Calculated properties

| Crystal | Space group | System | Method | Remark | Result |
|---|---|---|---|---|---|
| alpha-GaN | - | Liᵢ–Li(Ga) complex, charge +1, spin 1, about Cs symmetry, nucleus: Ga with 4 N at 1.92 to 1.94 Å, 1.94 Å from the atom with the most spin, mean of 2 alike | r2SCAN on HSE06 geometries | - | CQ(⁶⁹Ga) 12.0 MHz; atomic spin population (Voronoi partitioning) -0.007 electrons |
| a-In–Ga–Zn–O with cation ratio In:Ga:Zn = 4:1:1 | - | metal with a share of the trapped electrons at an O vacancy (charge 0) | HSE06 ΔSCF on r2SCAN geometries | not checked against measurements; a learned potential made the glass; some sites may ionize in a larger cell; some sites aren't minima in HSE06; some sites include a lasting rearrangement of the glass | In 3d core-level shift (CLS) averaged over the 7 sites with 5 O as bonded neighbours and referenced to the mean In binding energy in the defect-free film -0.26 eV |
| Si0.5Ge0.5(100), with OH on each dimer's Si and H on its Ge, on alternate sides of the row | - | band of the bend of OH bonded to Si (mixed with the Si-O stretch of OH bonded to Si; motion of the slab's own bonds; one mode per cell) at the reacting site before the step O-H* + SiMe3(NMe2) → O-SiMe3* + HNMe2, 1.2 nm² cell | GGA-PBEsol | not checked against measurements; one random arrangement of the alloy; rough, from few k-points | absolute IR intensity A per cell (E ∥ surface, both directions summed) 110 km/mol |
| α-Al₂O₃ | R3̄c | Os(Al) defect, charge +3, spin 1, about C1 symmetry, nucleus: O with 1 Os at 1.83 Å and 3 Al at 1.93 to 2.17 Å, 1.83 Å from the atom with the most spin | HSE | - | a_iso(¹⁷O) -2.57 MHz; ¹⁷O dipolar hyperfine coupling T (A∥ = a_iso + 2T) -9.03 MHz; atomic spin population (Voronoi partitioning) 0.092 electrons; Ns↑ − Ns↓ in the atom's PAW sphere 0.001 electrons; p-projected spin magnetization within the atom's PAW sphere 0.059 electrons |
| hafnon (HfSiO₄) | - | Mn(Hf) defect, charge -2, spin 5/2, about D2d symmetry, nucleus: Mn with 8 O at 2.17 to 2.42 Å, part of the defect and with the most spin | HSE | not checked against measurements | ⁵⁵Mn quadrupole coupling constant CQ 32.3 MHz; nuclear quadrupole coupling asymmetry η 0.00 |
| *CH₂CHCC → *CHCHCC + *H on Ni₂Al₃(101̄1) (Al-terminated) | - | - | optB88-vdW//rev-vdW-DF2 | the same calculation in rev-vdW-DF2 missed its lab check | forward activation barrier from the adsorbed reactant 1.33 eV |
| pristine (111) facet of Ag | - | ordered monolayer of the alkyne C14H26 (R-C≡CH → RCC* + ½ H2, R = dodecyl), 5.56 molecules/nm², 2 per cell | BEEF-vdW on rev-vdW-DF2 geometries | this kind of calculation missed its lab check; such changes were mostly too negative | Φ_coated − Φ_uncoated -1.47 eV |
| cubic Y₂O₃ | - | Cu(Y) defect, Y site type: 6 × O at mean 2.28 Å, spin polarization 1 μB at q = +1 and 2 μB at q = 0, metastable minimum used for q = +1 | DD-r2SCAN | may be a broken-symmetry spin state; such values missed their lab check | vertical transition energy for radiative electron capture, initial charge state +1 4.35 eV; E_opt (vertical), electron photoionization to the conduction band from charge 0 6.66 eV |
| the transition state of the gas-phase protolysis Al(CH3CH(CH3)O)(CH3)2 + CH3OH → Al(CH3CH(CH3)O)(CH3O)(CH3) + CH4 | - | singlet path | ωB97X-D3(BJ) | - | r_H–C (forming bond) 1.47 Å; Mayer bond order of the developing hydrogen–carbon bond 0.39 |
| reactant complex of the gas-phase abstraction Rh(Me-amd)(CO)2 + CH3 → Rh(CH3NC(CH2)NCH3)(CO)2 + CH4 | - | doublet; Me-amd: N,N'-dimethylacetamidinate | ωB97X-D3(BJ) | - | entropy minus the summed entropies of the isolated reactants, all at 1 bar and 298 K -101.1 J/(mol K); net Hirshfeld charge on the first reactant moiety 0.00 e; net unpaired spin population on the atoms from the first reactant 0.04 |
| amorphous WO3 | - | reaction W-O + H2S → W-SH + H-O of one molecule with one W-O bond, at one 1.7 Å bond picked for a low transition state, with the attacked W bonded to 4 O, and the leaving O to 1 W | r2SCAN+rVV10 | a learned potential made the glass; other bonds change too; its cells are open ones, with large voids; the attacked bond doesn't fully break | zero-point correction to ETS, with the free gas and the empty glass as reference 0.01 eV; ZPE-corrected minus uncorrected reaction energy (both measured from the free gas and the empty glass) 0.14 eV |
| SiH₂I₂ on pristine rutile-type TiO₂(110) | - | adsorbed as the whole molecule, 0.87 per square nanometre | ωB97M-V//r2SCAN+rVV10 | not checked against measurements; depends on the slab's thickness; at best metastable, as a reacted form is lower in r2SCAN+rVV10 | adsorption energy, negative when adsorption is favourable -1.01 eV |
| chd* → cyclo[CH₂CHCHCHCHCH]* + H* on Mo(110) with 3.6 N(CH₃)₂ nm⁻² preadsorbed | - | 1.12 nm² cell, chd: 1,3-cyclohexadiene | harmonic transition-state theory on rev-vdW-DF2 | this method missed its lab check on clean surfaces' barriers; the layer rearranges into a higher form than its reference, and a lower one may exist; any barrier to entering the layer is left out; may be too fast, as any rise to the separated fragments isn't counted | log₁₀ of the reaction probability per gas-surface collision at 300 °C, without blocking by the layer 0.0 |
| transition state for the gas-phase protolysis reaction Ta(CH₃O)₃Cl₂ + CH₃OH → Ta(CH₃O)₄Cl + HCl | - | on the singlet potential energy surface | ωB97X-D3(BJ) | - | magnitude of the imaginary vibrational frequency 91 cm⁻¹; net Hirshfeld charge on the first reactant moiety 0.03 e |
| Mg1 O1 | Fm3̄m | vanadium atom occupying a Mg lattice site, global-minimum configuration found for each charge state | DD-r2SCAN | not checked against measurements | charge-state transition level (2+/+) referenced to the VBM 2.39 eV; pressure coefficient of the (+2/+1) transition level relative to the valence band maximum -6 meV/GPa; pressure coefficient of the depth of the (+2/+1) charge transition level below the conduction band edge 71 meV/GPa |
| bare Si(001)-2×1 | - | band of the Si-O stretch of OH bonded to Si (mixed with the motion of the slab's own bonds; bend of OH bonded to Si; one mode per cell) at the reacting site after the step H2O(g) → OH* + H* (at the two atoms of one dimer (bare Si and bare Ge)), A_cell = 2.4 nm² | r2SCAN+rVV10 | the product may have lower forms | harmonic frequency 888 cm⁻¹; harmonic wavenumber after deuteration (H → D) 846 cm⁻¹ |